## SnPbGe2Si8 (P1)
DFT (r2SCAN) results
formation energy: 0.11 eV per atom

## GaAlSc (#63)
PET-OMat-S (machine-learned potential) results
lowest optical phonon at the zone centre (negative if imaginary): 83.80 cm⁻¹

## K2RbTeH (#123)
DFT (LDA) results
volume: 29.0 Å³ per atom

## Pd2Sc3Mg (#123)
hybrid DFT (HSE06) results
density of states within about 0.2 eV of the Fermi level: 0.485 states/eV per atom
shear modulus (Hill average): 42.37 GPa
Young's modulus (Hill average): 107.9 GPa
elastic constant C11: 155.3 GPa
elastic constant C12: 66.78 GPa
elastic constant C13: 51.63 GPa